Formula  Space group  Method  Result
Be2Am2GeO7  P-421m  r2SCAN meta-GGA  local magnetic moment on Am 5.44 μB
monoclinic MnPd2Te6  No. 12  r2SCAN+rVV10  local magnetic moment on Mn 3.66 μB; local magnetic moment on Pd 0.03 μB
CdMnH2F8  C2/m  r2SCAN+U+rVV10  local magnetic moment on Mn 2.50 μB
orthorhombic Ag2Cr3TaS8  No. 17  r2SCAN meta-GGA  local magnetic moment on Ta 0.06 μB
rhombohedral KGdNb6Cl18  No. 146  r2SCAN+rVV10  local magnetic moment on Gd 6.94 μB
tetragonal Ce2EuS2F4  No. 139  r2SCAN meta-GGA  local magnetic moment on Ce 1.01 μB; local magnetic moment on Eu 6.62 μB
tetragonal FePd9Sb2  No. 123  r2SCAN meta-GGA  local magnetic moment on Fe 3.63 μB
rhombohedral Fe3Co2Rh2  No. 166  r2SCAN meta-GGA  local magnetic moment on Co 2.09 μB; local magnetic moment on Rh 1.03 μB
rhombohedral CuMn3O8  No. 166  r2SCAN+U+rVV10  local magnetic moment on Cu -0.46 μB; local magnetic moment on Mn 2.67 μB
orthorhombic Y3ScSb2  No. 72  r2SCAN+rVV10  local magnetic moment on Sc 0.25 μB
monoclinic AgCr2S4  No. 12  r2SCAN meta-GGA  local magnetic moment on Ag -0.10 μB; local magnetic moment on Cr 2.64 μB
Ba2Ca4Rh  I4/mmm  r2SCAN meta-GGA  local magnetic moment on Ba 0.09 μB; local magnetic moment on Rh 0.11 μB
orthorhombic KAuNpSe3  No. 63  r2SCAN+rVV10  local magnetic moment on Au -0.05 μB; local magnetic moment on Np 3.12 μB
V2CrRh  P4/mmm  r2SCAN meta-GGA  local magnetic moment on V 1.46 μB; local magnetic moment on Cr -2.08 μB
orthorhombic BaMoF5  No. 19  r2SCAN+U  local magnetic moment on Mo 1.71 μB
tetragonal Sr8InBi5  No. 82  r2SCAN+rVV10  local magnetic moment on In 0.62 μB
tetragonal V2FeAl  No. 139  r2SCAN meta-GGA  local magnetic moment on Fe 2.46 μB
Sc3ZrCo  C2/m  r2SCAN meta-GGA  local magnetic moment on Zr 0.05 μB; local magnetic moment on Co 0.07 μB
rhombohedral AgMnSe2  No. 160  r2SCAN meta-GGA  local magnetic moment on Mn 3.98 μB
RbAg2MoBr8  P-1  r2SCAN+U+rVV10  local magnetic moment on Mo 2.03 μB
trigonal KNpSnBr6  No. 163  r2SCAN+U  local magnetic moment on Np 3.78 μB
PuHfF6  Fm-3m  r2SCAN meta-GGA  local magnetic moment on Pu 5.10 μB; local magnetic moment on Hf 0.03 μB
rhombohedral SrPdGa2  No. 166  r2SCAN meta-GGA  local magnetic moment on Sr 0.08 μB; local magnetic moment on Pd 0.11 μB; local magnetic moment on Ga 0.05 μB
KCu2Cl4  Fddd  r2SCAN+U+rVV10  local magnetic moment on Cu 0.31 μB; local magnetic moment on Cl 0.08 μB
tetragonal VFe8  No. 139  r2SCAN meta-GGA  local magnetic moment on V -1.75 μB
orthorhombic K3PuSi2O7  No. 63  r2SCAN+U  local magnetic moment on Pu 4.43 μB
monoclinic LaMnO4  No. 14  r2SCAN+U  local magnetic moment on Mn 1.55 μB
trigonal KMnRhCl6  No. 149  r2SCAN+U+rVV10  local magnetic moment on Mn 4.49 μB
orthorhombic Ba5PuN4F2  No. 38  r2SCAN meta-GGA  local magnetic moment on Pu 3.44 μB
orthorhombic EuCuScSe2S  No. 63  r2SCAN meta-GGA  local magnetic moment on Eu 6.83 μB; local magnetic moment on Sc 0.03 μB
tetragonal Cr3Fe2N  No. 92  r2SCAN meta-GGA  local magnetic moment on Fe 2.55 μB; local magnetic moment on N 0.10 μB
orthorhombic EuZnH4  No. 62  r2SCAN meta-GGA  local magnetic moment on Eu 6.65 μB